| Compound | Space group | Case | lab value | Method | Result |
|---|---|---|---|---|---|
| Cr₅Ge₃C | P6₃/mcm | - | - | r2SCAN+rVV10 | mean atomic volume 13 Å3/atom |
| Ti4ZnGe7 | I-4m2 | (116) surface | - | DFT-LDA | electron work function 4.5 eV |
| antimony triselenide | R-3m | - | - | HSE06 with spin-orbit coupling | E_g (HSE06+SOC) 0.15 eV; E_inv (HSE06, negative for inverted bands) -0.15 eV |
| Ti₃Mo₃B₄ | Amm2 | - | - | r2SCAN meta-GGA | theoretical density 6.98 g/cc; decomposition energy (negative if stable) 17 meV/atom; cohesive energy per atom 6.26 eV atom⁻¹; density of states at the Fermi level 0.34 per eV per atom |
| Ti₃TaN₄ | Pm-3m | - | - | r2SCAN meta-GGA | theoretical density 8.06 g/cc; decomposition energy (negative if stable) 64 meV/atom; cohesive energy per atom 6.88 eV atom⁻¹; density of states at the Fermi level 0.42 per eV per atom |
| thallium metal | Fm-3m | spin-unpolarized | Tl (P63/mmc): cohesive energy = 1.86 eV per atom (298 K); Tl (hcp, P63/mmc): density = 11.85 g/cm³ (298 K) | r2SCAN+rVV10 | theoretical density 11.80 g/cc; cohesive energy per atom 2.34 eV atom⁻¹; density of states at the Fermi level 0.553 per eV per atom |
| In7AlAs8 | F-43m | - | - | r2SCAN meta-GGA | mean atomic volume 28 Å3/atom |
| Pd7InGe2 | I4/mmm | (105) surface | - | r2SCAN meta-GGA | electron work function 4.5 eV |
| Sr₃Ni₇N₄ | Immm | - | - | r2SCAN meta-GGA | theoretical density 5.50 g/cc; decomposition energy (negative if stable) 38 meV/atom; cohesive energy per atom 4.46 eV atom⁻¹; density of states at the Fermi level 0.36 per eV per atom |
| Th₂Al₂C₃ (210) surface | Pnnm | - | - | r2SCAN meta-GGA | E_surf 1.5 J/m2 |
| SrSnS₃ | Pnma | - | - | HSE06 with spin-orbit coupling where it matters, at 300 K | HSE06 density-of-states hole mass m_dh 3.21 mₑ |
| Mg₃In₂S₆ | C2 | - | - | r2SCAN meta-GGA | compression modulus 62 GPa |
| Sr2PdZn | R3m | (0001) surface | - | the study of adsorption in the RPA (on RPBE's orbitals and structures) | RPA energy of CO bound to a single surface atom minus that at its lowest-energy other site 0.28 eV |
| AgTa2Te4 | Pm | - | - | r2SCAN meta-GGA | compression modulus 54 GPa |
| Ca₂TiO₄ | I4/mmm | - | - | r2SCAN+rVV10 | mean atomic volume 12 Å3/atom |
| LiCuIn₄ | I422 | - | - | r2SCAN meta-GGA | G-modulus 15 GPa; modulus of elasticity in tension 42 GPa |
| LaCu₃Cr₄O₁₂ | Im-3 | neutral Cr vacancy defect, chromium-rich environment | - | r2SCAN+U | energy of formation 7.9 eV |
| TaRu₃ (10-11) surface | P-6m2 | - | - | r2SCAN meta-GGA | E_surf 2.7 J/m2 |
| AgSn₄Se₈ (0001) surface | R-3m | - | - | RPBE | E_surf 0.1 J/m2 |
| wurtzite magnesium sulphide | - | - | - | r2SCAN meta-GGA | G-modulus 21 GPa; modulus of elasticity in tension 56 GPa |
| Cs₂SnSb₂S₆ | P-3 | - | - | the study of doping limits (r2SCAN, against HSE06's band edges) | n-type doping limit below the CBM 0.018 eV |
| Cd₈Zn₂₃CoTe₃₂ | P-42m | - | - | DFT (PBEsol) | compression modulus 48 GPa |
| K₂CdO₂ | Pbcn | - | - | r2SCANh | theoretical E_gap 2.6 eV |
| Ti₂MoZn (110) surface | Fm-3m | - | - | the study of adsorption in HSE06 (starting from r2SCAN's structures) | HSE06 adsorption energy of CO -2.59 eV |